1. gaseous Ga2(C6H14NO)2(Me)4 in the saturated vapor over solid Ga2(C6H14NO)2(Me)4 (C6H14NO has SMILES CC(C)N([O-])C(C)C), molecular crystal, SG P-1, 1 f.u./primitive cell, hypothetical structure modeled on the Al analog: r2SCAN+rVV10//rev-vdW-DF2 (remark: the same calculation in rev-vdW-DF2 missed its lab check on differences between like compounds; melting and decomposition are ignored) mole fraction (at the temperature where the vapor pressure is 1 Torr) 0.97